formula	symmetry	functional	formation energy [eV/atom]
Mg3NiO4	P4/m	r2SCAN+U	-2.34